DFT results

crystal, symmetry, theory, remark, ΔE_mix vs. Fm-3m Pt and Fm-3m Ag [meV per atom]
Ag3Pt, "Pm-3m, No. 221", revTPSS, doubtful: it includes the strain energy of another functional's geometry, 13.48